Relaxed structures from a DFT study of a regular Si-O bond near the interface of HfSiO4 on Si(001)

They can include metastable forms and reference structures, such as a clean host or a free molecule. Learned potentials proposed many of the starting structures, and made any amorphous part.

A reaction's end (H6Hf19O89Si123), relaxed in r2SCAN:
237
Lattice="10.8885 0 0 0 10.8885 0 -1.2979 0.0441 32.6726" pbc="T T T"
O 1.192 3.925 0.043
O 9.241 1.412 0.121
O 3.588 6.798 0.067
Si 0.244 5.215 0.438
Si 4.824 5.76 0.431
Si 5.624 10.229 0.415
Si 8.101 2.484 0.618
Si 7.424 8.629 0.602
Si 10.349 0.334 0.67
Si 2.265 2.87 0.728
Si 2.55 7.913 0.714
Si 6.473 1.22 1.742
Si 9.321 4.168 1.716
Si 6.445 6.86 1.786
Si 3.84 9.52 1.833
Si 3.834 4.131 1.884
Si 9.182 9.552 1.855
Si 1.031 1.401 2.033
Si 1.096 6.713 2.043
Si 5.178 2.663 3.128
Si 7.877 5.469 3.074
Si 10.543 8.153 3.2
Si 2.455 10.867 3.212
Si 7.844 0.004 3.256
Si 10.566 2.831 3.276
Si 5.114 8.138 3.266
Si 2.493 5.409 3.366
Si 6.546 4.065 4.478
Si 9.178 6.798 4.549
Si 1.063 9.503 4.547
Si 3.795 1.366 4.558
Si 9.208 1.405 4.582
Si 6.488 9.517 4.604
Si 1.067 4.085 4.67
Si 3.807 6.81 4.677
Si 10.594 0.008 5.895
Si 7.857 2.746 5.935
Si 5.198 5.406 5.921
Si 10.559 5.468 5.945
Si 7.846 8.147 5.947
Si 5.129 10.893 5.944
Si 2.428 2.688 5.963
Si 2.4 8.173 5.966
Si 1.056 1.328 7.312
Si 6.499 1.372 7.288
Si 3.803 4.072 7.282
Si 9.219 4.091 7.314
Si 1.035 6.811 7.309
Si 6.508 6.777 7.325
Si 3.76 9.54 7.319
Si 9.23 9.531 7.263
Si 2.419 5.433 8.629
Si -0.314 8.181 8.649
Si 7.86 10.879 8.627
Si -0.308 2.705 8.655
Si 5.147 2.724 8.654
Si 7.866 5.433 8.698
Si 5.117 8.152 8.659
Si 2.406 10.881 8.703
Si 9.201 1.343 10.009
Si 3.797 1.378 10.02
Si 1.08 4.062 10.001
Si 6.486 4.067 10.048
Si 3.747 6.791 10.023
Si 9.227 6.827 10.021
Si 1.034 9.502 10.048
Si 6.493 9.524 10.001
Si -0.285 5.439 11.329
Si 2.462 2.739 11.39
Si 7.83 2.672 11.393
Si 5.113 5.444 11.388
Si 2.391 8.136 11.413
Si 7.834 8.162 11.375
Si -0.342 10.869 11.377
Si 5.149 10.901 11.37
Si 9.218 4.086 12.645
Si 1.092 1.323 12.662
Si 6.474 6.799 12.744
Si 3.787 9.537 12.708
Si 6.467 1.338 12.819
Si 3.802 4.102 12.813
Si 1.033 6.746 12.775
Si 9.146 9.539 12.755
Si -0.252 2.737 13.914
Si 7.819 5.362 14.039
Si -0.449 8.073 14.039
Si 5.156 8.234 14.098
Si 2.427 10.873 14.068
Si 5.145 2.731 14.208
Si 2.44 5.456 14.196
Si 7.796 10.848 14.214
Si 9.271 1.457 15.282
Si 0.959 9.406 15.289
Si 1.041 3.998 15.417
Si 9.063 6.764 15.431
Si 3.795 1.323 15.518
Si 3.847 6.894 15.509
Si 6.565 4.06 15.581
Si 6.465 9.456 15.688
Si -0.188 0.118 16.508
Si -0.488 5.286 16.6
Si 5.589 5.876 16.715
Si 2.058 2.373 16.813
Si 8.336 2.973 16.806
Si 2.508 8.403 16.761
Si 7.311 7.529 16.881
Si 4.877 10.65 17.041
O 1.085 1.017 17.136
H 2.41 10.734 17.102
O 3.108 10.04 17.228
O 9.353 4.2 17.263
H 9.963 10.36 17.622
O 0.317 6.201 17.68
O 5.288 0.929 18.148
O 8.2 2.046 18.112
H 5.184 5.533 18.103
O 2.245 2.888 18.341
O 2.3 7.963 18.32
O 4.895 9.298 18.358
O 7.562 7.636 18.517
H 5.776 9.003 18.634
Hf 0.626 7.2 19.321
O 3.162 0.69 19.715
Si 4.781 1.092 19.67
O -0.261 0.529 19.81
O 9.963 8.605 19.753
Hf 8.857 1.767 19.968
O 9.806 5.934 19.994
Hf 3.348 9.445 19.975
Hf 1.52 2.147 20.067
O 5.103 2.559 20.232
O -0.107 3.322 20.171
O 1.343 9.304 20.151
O 7.54 0.432 20.339
O 8.326 3.673 20.449
O 4.275 5.147 20.36
Hf 8.268 7.35 20.378
Si -0.153 9.901 20.447
O 1.841 6.286 20.512
O 5.218 10.685 20.606
Si 9.707 4.444 20.725
O 4.072 7.784 20.731
Si 3.373 6.321 21.041
O 2.718 3.242 21.135
Si 4.261 3.685 21.06
O 7.61 9.045 21.282
Si 6.649 10.434 21.512
O 7.092 6.257 21.642
O 1.4 1.031 21.942
O -0.506 9.934 22.019
O 9.383 1.688 22.112
O 3.148 9.846 22.094
O 9.938 4.792 22.297
O 9.314 7.428 22.347
O 4.968 3.9 22.53
O 3.456 6.333 22.632
O 5.762 9.309 22.645
O 6.97 0.64 22.705
Si 2.686 0.378 22.764
O 3.854 1.434 22.938
Si 8.087 1.734 23.149
Si 9.671 6.101 23.224
Hf 7.347 8.058 23.206
Hf 4.095 8.166 23.235
Hf -0.152 0.411 23.321
Hf 6.597 5.079 23.337
O 7.442 3.189 23.39
O 5.735 6.99 23.835
O 2.061 8.051 24.01
O 8.264 5.988 24.07
O 1.874 0.091 24.152
Hf 4.578 2.748 24.24
O 0.06 6.214 24.178
O 8.967 1.047 24.372
O 7.85 9.191 24.673
Si 1.35 6.86 24.88
O -0.215 10.032 24.946
O 5.71 1.366 25.002
O 4.011 9.176 25.098
O 5.652 4.424 25.182
O 2.439 5.717 25.263
O 3.002 3.159 25.35
Hf 1.777 9.458 25.725
Hf 8.893 10.355 25.802
Si 2.518 4.43 26.232
O 0.965 7.721 26.197
Si 5.927 1.118 26.562
Si 4.568 9.253 26.622
O 7.465 0.722 26.917
O -1.033 1.191 26.962
O 1.06 4.298 26.955
O 5.678 8.146 27.033
O 5.098 10.719 27.012
Hf 5.717 4.433 27.229
O 1.21 10.616 27.248
O 5.598 2.502 27.298
O 8.997 9.202 27.407
O 3.587 4.633 27.467
O 3.195 9.115 27.465
O 7.636 4.706 27.746
Si 0.225 0.78 27.833
O 1.154 2.022 28.393
O 5.207 6.152 28.648
Si 5.818 7.658 28.599
Hf 8.42 1.109 28.684
Hf 0.608 4.093 28.799
O 9.578 3.205 28.908
Si 8.486 8.907 28.902
O 3.568 0.853 29.031
Si 8.655 4.598 28.999
O 7.401 7.69 28.983
O -0.917 5.611 29.062
O -0.578 0.318 29.2
O 5.26 3.818 29.54
O 4.921 8.585 29.55
O 7.848 10.278 29.469
Si 2.343 1.7 29.563
Hf 3.358 9.784 29.625
Hf 3.688 5.055 29.698
O 1.626 5.716 29.651
O 7.173 2.082 29.777
O -1.074 8.518 29.816
O 2.431 3.309 29.896
O 1.63 8.772 29.902
O 7.729 4.554 30.341
Si 6.551 3.404 30.429
Hf 0.18 7.017 30.391
O 1.614 0.659 30.585
Hf 0.221 10.1 30.732
O 3.855 10.246 31.534
O 3.99 5.384 31.59
O -0.952 6.099 31.713
H 6.548 8.258 31.908
O 6.106 3.183 31.958
O 0.416 8.419 32.044
O -1.023 10.786 32.038
H 1.665 2.203 32.311

A reaction's end (H6Hf19O89Si123), relaxed in r2SCAN:
237
Lattice="10.8885 0 0 0 10.8885 0 -1.2979 0.0441 32.6726" pbc="T T T"
O 1.216 3.948 0.047
O 9.259 1.438 0.124
O 3.608 6.825 0.068
Si 0.257 5.231 0.442
Si 4.84 5.779 0.423
Si 5.632 10.246 0.402
Si 8.113 2.505 0.618
Si 7.443 8.656 0.598
Si 10.363 0.356 0.674
Si 2.289 2.892 0.73
Si 2.559 7.933 0.705
Si 6.487 1.238 1.741
Si 9.337 4.188 1.718
Si 6.466 6.882 1.778
Si 3.853 9.54 1.828
Si 3.856 4.156 1.886
Si 9.198 9.577 1.863
Si 1.052 1.423 2.031
Si 1.114 6.735 2.043
Si 5.204 2.691 3.132
Si 7.901 5.499 3.076
Si 2.481 0.006 3.213
Si 10.569 8.182 3.206
Si 7.864 0.032 3.26
Si 10.59 2.855 3.277
Si 5.136 8.163 3.26
Si 2.518 5.437 3.368
Si 6.575 4.094 4.483
Si 3.82 1.395 4.562
Si 9.234 1.432 4.586
Si 9.204 6.827 4.553
Si 1.093 9.533 4.555
Si 6.511 9.542 4.606
Si 1.093 4.112 4.672
Si 3.836 6.838 4.679
Si 5.158 0.035 5.947
Si 10.625 0.042 5.904
Si 7.89 2.778 5.942
Si 5.23 5.439 5.928
Si 10.59 5.5 5.95
Si 2.457 2.72 5.969
Si 2.437 8.204 5.974
Si 7.876 8.179 5.952
Si 1.087 1.366 7.325
Si 6.531 1.402 7.292
Si 3.836 4.104 7.289
Si 9.253 4.124 7.323
Si 1.069 6.844 7.314
Si 6.544 6.81 7.335
Si 3.801 9.571 7.33
Si 9.262 9.562 7.271
Si 7.895 0.026 8.634
Si 2.457 5.47 8.636
Si 2.444 0.027 8.708
Si -0.271 2.75 8.675
Si 5.185 2.757 8.66
Si 7.907 5.469 8.709
Si -0.277 8.216 8.658
Si 5.166 8.19 8.678
Si 3.838 1.409 10.026
Si 9.231 1.381 10.019
Si 1.121 4.112 10.023
Si 3.785 6.831 10.03
Si 9.273 6.861 10.037
Si 6.552 9.558 10.028
Si 6.525 4.104 10.055
Si 1.074 9.54 10.054
Si -0.305 0.02 11.378
Si 5.191 0.045 11.382
Si 7.866 2.714 11.409
Si 2.507 2.774 11.394
Si -0.232 5.499 11.365
Si 5.157 5.487 11.391
Si 2.434 8.178 11.423
Si 7.908 8.202 11.411
Si 1.122 1.366 12.657
Si 9.27 4.124 12.655
Si 6.519 6.841 12.75
Si 3.834 9.568 12.723
Si 6.501 1.37 12.834
Si 3.844 4.144 12.811
Si 1.087 6.818 12.822
Si 9.241 9.574 12.8
Si -0.204 2.775 13.932
Si 7.875 5.411 14.034
Si 5.195 8.257 14.118
Si 2.438 10.898 14.057
Si 5.17 2.775 14.216
Si 2.494 5.492 14.204
Si -0.305 8.191 14.161
Si 7.856 10.886 14.21
Si 9.34 1.464 15.287
Si 1.077 4.064 15.429
Si 9.121 6.83 15.42
Si 3.676 1.431 15.475
Si 3.902 6.889 15.535
Si 1.144 9.509 15.486
Si 6.635 4.078 15.565
Si 6.512 9.519 15.676
Si -0.126 0.207 16.616
Si -0.466 5.335 16.603
Si 5.676 5.889 16.693
Si 8.393 2.987 16.79
Si 4.86 10.836 16.794
Si 2.027 2.464 16.891
Si 7.37 7.577 16.854
Si 2.781 8.472 16.893
O 9.39 4.228 17.256
O 0.91 1.293 17.36
O 3.725 9.768 17.435
H 9.951 10.395 17.642
O 0.345 6.246 17.682
O 5.328 0.82 18.111
O 8.214 2.061 18.09
H 5.299 5.535 18.092
O 2.393 2.985 18.378
O 2.396 7.959 18.417
O 7.628 7.666 18.495
H 6.058 8.414 18.855
O 5.116 8.245 19.068
Hf 0.647 7.211 19.336
H 5.1 7.332 19.39
Si 4.739 1.055 19.594
O 3.128 0.644 19.661
O -0.296 0.501 19.823
O 9.974 8.585 19.762
Hf 8.831 1.748 19.955
Hf 1.495 2.097 19.982
O 9.791 5.912 19.961
Hf 3.358 9.396 19.999
O 5.048 2.533 20.146
O -0.124 3.29 20.129
O 1.338 9.291 20.162
O 7.49 0.427 20.308
O 8.316 3.66 20.433
O 4.145 5.156 20.404
Hf 8.305 7.332 20.385
Si -0.156 9.886 20.466
O 5.186 10.623 20.506
O 1.655 6.164 20.62
Si 9.706 4.422 20.694
Si 4.208 3.641 21.015
O 3.731 7.717 21.031
O 2.675 3.176 21.111
Si 3.153 6.182 21.221
O 7.606 9.037 21.261
Si 6.61 10.4 21.466
O 7.06 6.256 21.592
O 1.354 1.029 21.913
O -0.522 9.906 22.032
O 9.329 1.659 22.094
O 3.123 9.873 22.088
O 9.932 4.773 22.269
O 9.291 7.402 22.335
O 4.962 3.845 22.466
O 5.706 9.256 22.574
Si 2.64 0.391 22.746
O 6.906 0.606 22.67
O 3.341 6.134 22.798
O 3.812 1.441 22.925
Si 8.025 1.699 23.123
Si 9.642 6.068 23.208
Hf 7.287 8.042 23.172
Hf 4.004 8.087 23.212
Hf -0.193 0.415 23.307
Hf 6.558 5.048 23.293
O 7.4 3.163 23.358
O 5.678 6.955 23.78
O 8.22 5.951 24.027
O 1.994 8.035 23.982
O 1.827 0.107 24.136
Hf 4.538 2.754 24.212
O 0.011 6.182 24.19
O 8.901 1.02 24.35
O 7.803 9.16 24.649
Si 1.292 6.858 24.885
O -0.257 10.038 24.932
O 5.682 1.383 24.978
O 3.954 9.156 25.073
O 5.626 4.423 25.15
O 2.967 3.179 25.328
O 2.391 5.75 25.325
Hf 1.736 9.469 25.703
Hf 8.845 10.334 25.779
Si 2.486 4.43 26.239
O 0.898 7.748 26.179
Si 5.894 1.116 26.536
Si 4.522 9.25 26.593
O 7.424 0.7 26.901
O 9.816 1.185 26.946
O 1.03 4.28 26.961
O 5.643 8.154 27.011
O 5.045 10.723 26.965
Hf 5.694 4.43 27.203
O 1.184 10.628 27.223
O 5.582 2.499 27.284
O 8.969 9.194 27.392
O 3.566 4.61 27.466
O 3.159 9.114 27.451
O 7.612 4.706 27.728
Si 0.19 0.782 27.816
O 1.121 2.017 28.391
O 5.182 6.147 28.619
Si 5.789 7.656 28.574
Hf 8.386 1.101 28.665
Hf 0.582 4.087 28.804
O 9.551 3.205 28.892
Si 8.459 8.9 28.888
O 3.541 0.848 29.015
Si 8.632 4.6 28.98
O 7.371 7.686 28.96
O -0.939 5.612 29.054
O -0.608 0.315 29.184
O 5.243 3.814 29.538
O 4.894 8.577 29.533
O 7.82 10.271 29.455
Si 2.317 1.694 29.552
O 1.608 5.714 29.649
Hf 3.337 9.781 29.614
Hf 3.672 5.048 29.689
O 7.156 2.08 29.774
O -1.102 8.515 29.808
O 2.41 3.303 29.889
O 1.606 8.772 29.885
O 7.711 4.56 30.324
Si 6.538 3.406 30.423
Hf 0.163 7.02 30.378
O 1.593 0.655 30.578
Hf 0.196 10.101 30.718
O 3.853 10.253 31.523
O 3.986 5.393 31.578
O -0.956 6.107 31.712
H 6.576 8.288 31.906
O 6.11 3.195 31.959
O 0.416 8.424 32.035
O -1.024 10.795 32.039
H 1.69 2.226 32.312

A reaction's end (H6Hf19O89Si123), relaxed in r2SCAN:
237
Lattice="10.8885 0 0 0 10.8885 0 -1.2979 0.0441 32.6726" pbc="T T T"
O 1.22 3.95 0.031
O 9.264 1.443 0.111
O 3.614 6.827 0.055
Si 0.261 5.231 0.432
Si 4.844 5.782 0.416
Si 5.64 10.249 0.393
Si 8.117 2.507 0.611
Si 7.449 8.659 0.583
Si 10.366 0.361 0.665
Si 2.294 2.895 0.715
Si 2.566 7.932 0.699
Si 6.493 1.24 1.73
Si 9.342 4.19 1.707
Si 6.472 6.887 1.764
Si 3.859 9.544 1.815
Si 9.203 9.579 1.847
Si 3.86 4.159 1.873
Si 1.057 1.429 2.018
Si 1.119 6.733 2.032
Si 5.21 2.695 3.114
Si 7.907 5.503 3.059
Si 2.487 0.011 3.196
Si 7.87 0.034 3.246
Si 5.143 8.168 3.247
Si 10.574 8.185 3.187
Si 10.596 2.86 3.264
Si 2.523 5.439 3.356
Si 3.826 1.401 4.542
Si 6.58 4.098 4.463
Si 9.21 6.833 4.535
Si 1.098 9.536 4.532
Si 9.239 1.435 4.569
Si 6.515 9.547 4.591
Si 1.097 4.116 4.658
Si 3.84 6.842 4.663
Si 5.163 0.044 5.927
Si 10.632 0.042 5.881
Si 2.464 2.724 5.95
Si 7.895 2.783 5.92
Si 5.237 5.442 5.906
Si 10.595 5.507 5.931
Si 7.882 8.184 5.933
Si 2.44 8.211 5.952
Si 9.27 9.567 7.249
Si 1.096 1.365 7.298
Si 6.537 1.41 7.272
Si 3.842 4.11 7.266
Si 9.257 4.13 7.299
Si 6.548 6.814 7.31
Si 1.072 6.852 7.293
Si 3.801 9.583 7.304
Si 7.905 0.033 8.608
Si -0.262 2.749 8.638
Si 5.189 2.765 8.638
Si 2.465 5.481 8.608
Si -0.274 8.22 8.639
Si 5.169 8.204 8.64
Si 2.446 0.031 8.691
Si 7.91 5.475 8.685
Si 3.846 1.415 10.004
Si 9.245 1.388 9.988
Si 1.13 4.11 9.977
Si 6.527 4.115 10.032
Si 3.789 6.856 9.995
Si 9.273 6.863 10.016
Si 1.073 9.544 10.038
Si 6.559 9.561 9.991
Si 5.208 0.046 11.348
Si -0.226 5.483 11.317
Si -0.305 0.027 11.361
Si 7.881 2.722 11.371
Si 2.512 2.789 11.361
Si 5.164 5.526 11.351
Si 2.436 8.184 11.405
Si 7.902 8.209 11.385
Si 1.135 1.378 12.624
Si 9.273 4.131 12.627
Si 6.519 6.855 12.743
Si 3.842 9.586 12.693
Si 6.526 1.375 12.789
Si 3.842 4.197 12.753
Si 1.076 6.799 12.774
Si 9.225 9.577 12.776
Si -0.215 2.762 13.896
Si 2.452 0.027 14.021
Si 7.901 5.431 14.018
Si 5.228 2.858 14.098
Si -0.319 8.164 14.092
Si 5.172 8.263 14.112
Si 2.475 5.497 14.19
Si 7.845 10.885 14.209
Si 9.383 1.423 15.282
Si 3.743 1.574 15.34
Si 1.045 4.053 15.398
Si 9.118 6.852 15.427
Si 1.235 9.356 15.366
Si 6.684 4.061 15.527
Si 3.906 6.865 15.535
Si 6.474 9.516 15.687
Si -0.038 0.06 16.47
Si -0.479 5.324 16.597
Si 5.692 5.85 16.649
Si 4.912 0.132 16.699
Si 2.046 2.453 16.825
Si 8.422 2.941 16.779
Si 7.334 7.573 16.879
Si 2.948 8.459 17.014
O 1.162 1.046 17.136
O 3.372 10.213 17.126
H 2.586 10.814 17.058
O 9.386 4.204 17.243
H 10.082 10.334 17.585
O 0.349 6.175 17.707
O 5.304 0.833 18.121
O 8.226 2.031 18.088
H 5.287 5.533 18.052
O 4.397 8.558 18.273
O 2.273 2.905 18.363
O 2.016 8.29 18.36
O 7.587 7.561 18.504
H 4.879 7.749 18.488
Hf 0.554 7.19 19.344
Si 4.734 0.985 19.624
O 3.111 0.594 19.667
O -0.288 0.47 19.836
O 9.906 8.592 19.77
Hf 8.822 1.718 19.964
O 9.772 5.895 19.995
Hf 3.22 9.365 20.049
Hf 1.484 2.09 20.051
O 5.038 2.453 20.207
O -0.134 3.274 20.162
O 7.482 0.399 20.314
O 8.297 3.633 20.43
O 4.239 5.087 20.367
Hf 8.226 7.309 20.376
O 1.262 9.212 20.438
O 1.834 6.248 20.455
Si -0.229 9.859 20.53
O 5.178 10.544 20.506
Si 9.678 4.399 20.715
O 4.008 7.732 20.861
Si 4.227 3.606 21.043
O 2.68 3.173 21.129
Si 3.323 6.238 21.084
O 7.578 9.003 21.274
Si 6.597 10.372 21.477
O 7.046 6.217 21.631
O 1.356 0.981 21.943
O 9.322 1.674 22.109
O -0.673 9.941 22.076
O 3.143 9.834 22.152
O 9.909 4.748 22.289
O 9.276 7.383 22.343
O 4.945 3.835 22.504
O 5.725 9.262 22.631
O 6.9 0.601 22.664
O 3.384 6.225 22.674
Si 2.641 0.356 22.795
O 3.805 1.418 22.95
Si 8.014 1.691 23.13
Si 9.633 6.055 23.218
Hf 7.306 8.028 23.201
Hf 4.046 8.102 23.222
Hf -0.211 0.411 23.343
Hf 6.554 5.043 23.32
O 7.377 3.147 23.382
O 5.694 6.95 23.821
O 2.015 8.022 23.997
O 8.225 5.937 24.058
O 1.821 0.086 24.178
Hf 4.556 2.723 24.239
O 0.021 6.174 24.175
O 8.888 1.011 24.363
O 7.803 9.146 24.681
Si 1.307 6.834 24.875
O 5.69 1.337 24.996
O -0.264 10.019 24.956
O 3.97 9.141 25.086
O 5.617 4.405 25.172
O 2.978 3.144 25.347
O 2.406 5.707 25.271
Hf 1.74 9.434 25.725
Hf 8.841 10.325 25.802
Si 2.495 4.414 26.229
O 0.916 7.701 26.187
Si 5.895 1.095 26.559
Si 4.534 9.229 26.606
O 7.43 0.697 26.925
O -1.065 1.175 26.95
O 1.037 4.282 26.952
O 5.653 8.131 27.022
O 5.06 10.696 26.998
Hf 5.695 4.416 27.218
O 1.182 10.598 27.246
O 5.569 2.484 27.288
O 8.968 9.186 27.41
O 3.567 4.618 27.462
O 3.164 9.092 27.455
O 7.616 4.695 27.73
Si 0.197 0.77 27.82
O 1.129 2.011 28.38
O 5.189 6.138 28.635
Si 5.796 7.646 28.589
Hf 8.396 1.1 28.681
Hf 0.587 4.083 28.795
O 9.558 3.2 28.896
Si 8.461 8.898 28.907
O 3.548 0.845 29.006
Si 8.637 4.596 28.981
O -0.933 5.608 29.05
O 7.376 7.681 28.983
O -0.601 0.315 29.192
Si 2.324 1.691 29.543
O 5.243 3.806 29.533
O 4.897 8.571 29.54
O 7.827 10.27 29.474
O 1.612 5.708 29.644
Hf 3.342 9.779 29.612
Hf 3.672 5.046 29.687
O 7.158 2.079 29.778
O -1.094 8.514 29.816
O 2.413 3.299 29.881
O 1.615 8.765 29.888
O 7.713 4.559 30.324
Si 6.539 3.407 30.422
Hf 0.171 7.018 30.376
O 1.603 0.651 30.571
Hf 0.207 10.098 30.72
O 3.861 10.258 31.515
O 3.992 5.39 31.574
O -0.957 6.11 31.704
H 6.581 8.291 31.891
O 6.108 3.2 31.957
O 0.417 8.423 32.035
O -1.016 10.799 32.034
H 1.696 2.228 32.298

A reaction's end (H6Hf19O89Si123), relaxed in HSE06:
237
Lattice="10.8885 0 0 0 10.8885 0 -1.2979 0.0441 32.6726" pbc="T T T"
O 1.204 3.938 0.099
O 3.609 6.815 0.111
O 9.263 1.424 0.163
Si 5.627 10.237 0.437
Si 0.251 5.223 0.479
Si 4.836 5.768 0.451
Si 8.116 2.491 0.642
Si 7.435 8.652 0.642
Si 10.362 0.342 0.711
Si 2.557 7.922 0.733
Si 2.281 2.885 0.768
Si 9.333 4.177 1.747
Si 6.487 1.229 1.767
Si 6.461 6.871 1.808
Si 3.853 4.148 1.917
Si 3.85 9.528 1.859
Si 9.192 9.571 1.9
Si 1.048 1.413 2.066
Si 1.109 6.729 2.073
Si 7.898 5.489 3.101
Si 5.203 2.681 3.155
Si 10.565 8.174 3.235
Si 2.48 10.884 3.241
Si 7.859 0.027 3.289
Si 10.586 2.848 3.305
Si 5.133 8.152 3.286
Si 2.515 5.43 3.394
Si 6.572 4.085 4.505
Si 3.819 1.386 4.583
Si 9.23 1.425 4.61
Si 9.201 6.817 4.576
Si 1.091 9.524 4.579
Si 6.507 9.532 4.628
Si 1.09 4.104 4.694
Si 3.832 6.829 4.704
Si 10.622 0.034 5.922
Si 5.228 5.429 5.946
Si 5.156 0.026 5.966
Si 2.456 2.711 5.986
Si 7.887 2.771 5.962
Si 10.588 5.492 5.968
Si 2.434 8.197 5.994
Si 7.873 8.17 5.97
Si 1.085 1.358 7.339
Si 6.528 1.394 7.307
Si 3.834 4.096 7.303
Si 9.251 4.117 7.338
Si 1.066 6.836 7.33
Si 6.541 6.801 7.349
Si 3.798 9.564 7.346
Si 9.261 9.554 7.285
Si 7.894 0.018 8.644
Si 2.455 5.462 8.646
Si 2.441 0.019 8.719
Si -0.273 2.741 8.685
Si 5.183 2.75 8.67
Si 7.905 5.462 8.72
Si -0.279 8.209 8.668
Si 5.164 8.182 8.687
Si 3.834 1.402 10.032
Si 9.229 1.374 10.026
Si 1.121 4.103 10.028
Si 3.783 6.823 10.037
Si 9.271 6.854 10.043
Si 6.551 9.55 10.033
Si 6.524 4.096 10.063
Si 1.072 9.532 10.062
Si 5.19 0.039 11.381
Si 7.865 2.706 11.413
Si 2.506 2.768 11.398
Si -0.234 5.49 11.364
Si 5.156 5.481 11.393
Si 2.432 8.17 11.427
Si 7.905 8.194 11.413
Si -0.307 10.901 11.382
Si 1.12 1.361 12.657
Si 9.269 4.118 12.654
Si 6.518 6.833 12.75
Si 3.835 9.562 12.719
Si 6.498 1.363 12.832
Si 3.844 4.138 12.81
Si 1.085 6.807 12.819
Si 9.237 9.566 12.798
Si -0.207 2.769 13.928
Si 7.875 5.405 14.031
Si 2.442 10.894 14.048
Si -0.308 8.18 14.149
Si 5.195 8.252 14.112
Si 5.171 2.771 14.21
Si 2.493 5.485 14.199
Si 7.85 10.875 14.203
Si 9.33 1.456 15.275
Si 1.076 4.057 15.422
Si 9.118 6.824 15.415
Si 3.68 1.429 15.467
Si 3.901 6.886 15.522
Si 1.146 9.498 15.46
Si 6.639 4.071 15.558
Si 6.509 9.51 15.67
Si -0.128 0.191 16.583
Si -0.467 5.329 16.592
Si 5.678 5.887 16.673
Si 8.395 2.977 16.787
Si 4.859 10.831 16.785
Si 2.021 2.448 16.876
Si 7.37 7.573 16.853
Si 2.779 8.475 16.875
O 9.39 4.22 17.232
O 0.911 1.271 17.309
O 3.719 9.767 17.406
H 9.965 10.382 17.622
O 0.334 6.235 17.679
O 5.322 0.803 18.111
O 8.227 2.065 18.096
H 5.291 5.528 18.068
O 2.37 2.952 18.371
O 2.384 7.97 18.398
O 7.622 7.658 18.494
H 6.053 8.385 18.852
O 5.105 8.235 19.041
Hf 0.657 7.198 19.327
H 5.058 7.315 19.322
Si 4.748 1.041 19.598
O 3.139 0.633 19.672
O -0.29 0.487 19.824
O 9.987 8.573 19.763
Hf 8.836 1.74 19.962
Hf 1.508 2.092 19.999
O 9.803 5.902 19.973
Hf 3.362 9.389 20.012
O -0.116 3.276 20.147
O 5.053 2.519 20.152
O 1.346 9.278 20.17
O 7.492 0.424 20.321
O 8.332 3.652 20.442
O 4.168 5.146 20.418
Hf 8.313 7.323 20.386
Si -0.146 9.874 20.467
O 5.195 10.61 20.509
O 1.688 6.162 20.599
Si 9.718 4.414 20.705
Si 4.224 3.631 21.025
O 3.752 7.713 21.037
O 2.693 3.171 21.114
Si 3.173 6.179 21.221
O 7.609 9.025 21.263
Si 6.618 10.39 21.472
O 7.081 6.251 21.604
O 1.361 1.019 21.922
O -0.512 9.898 22.029
O 9.331 1.643 22.103
O 3.132 9.868 22.098
O 9.943 4.769 22.277
O 9.296 7.394 22.337
O 4.972 3.832 22.477
O 5.717 9.247 22.581
O 6.918 0.588 22.681
Si 2.642 0.382 22.757
O 3.344 6.138 22.797
O 3.802 1.436 22.951
Si 8.031 1.684 23.132
Si 9.649 6.064 23.211
Hf 7.297 8.032 23.174
Hf 4.014 8.08 23.224
Hf -0.191 0.4 23.312
Hf 6.574 5.036 23.302
O 7.406 3.145 23.366
O 5.689 6.942 23.776
O 8.232 5.943 24.032
O 2.008 8.022 24.004
O 1.822 0.09 24.138
Hf 4.539 2.749 24.228
O 0.018 6.182 24.189
O 8.91 1.006 24.357
O 7.824 9.136 24.658
Si 1.294 6.848 24.896
O -0.257 10.033 24.94
O 5.678 1.38 24.996
O 3.953 9.144 25.095
O 5.638 4.412 25.159
O 2.976 3.178 25.348
O 2.383 5.736 25.339
Hf 1.732 9.459 25.713
Hf 8.845 10.318 25.792
O 0.895 7.739 26.183
Si 2.489 4.422 26.258
Si 5.894 1.109 26.55
Si 4.511 9.249 26.616
O 7.42 0.681 26.913
O 9.806 1.17 26.973
O 1.042 4.263 26.985
O 5.625 8.152 27.038
O 5.037 10.723 26.977
Hf 5.698 4.423 27.216
O 1.173 10.63 27.222
O 5.595 2.494 27.296
O 8.965 9.19 27.415
O 3.573 4.607 27.482
O 3.149 9.121 27.471
O 7.612 4.7 27.748
Si 0.184 0.769 27.836
O 1.11 2.003 28.417
O 5.178 6.138 28.639
Si 5.777 7.649 28.596
Hf 8.383 1.088 28.679
Hf 0.577 4.074 28.822
O 9.547 3.194 28.904
Si 8.455 8.893 28.907
Si 8.629 4.583 28.998
O 7.358 7.689 28.977
O 3.525 0.835 29.052
O -0.942 5.592 29.082
O -0.611 0.299 29.203
O 7.823 10.262 29.477
Si 2.301 1.681 29.579
O 5.245 3.809 29.564
O 4.878 8.559 29.557
Hf 3.67 5.033 29.714
O 1.598 5.698 29.674
Hf 3.331 9.773 29.653
O 7.157 2.071 29.786
O -1.11 8.499 29.83
O 2.401 3.29 29.903
O 1.597 8.774 29.913
O 7.711 4.543 30.34
Si 6.541 3.391 30.442
Hf 0.152 7.003 30.407
O 1.578 0.647 30.606
Hf 0.183 10.088 30.745
O 3.97 5.38 31.605
O 3.85 10.242 31.56
O -0.955 6.092 31.747
O 6.124 3.177 31.978
H 6.572 8.287 31.952
O 0.42 8.406 32.057
O -1.024 10.772 32.082
H 1.673 2.224 32.341
